Calculated properties

SiO2: α-quartz with 1 Al, 1 N and 1 H added, and 2 O and 1 Si removed, in charge state +2, structure 86d9e9; r2SCAN; energy relative to the starting structure: -0.50 eV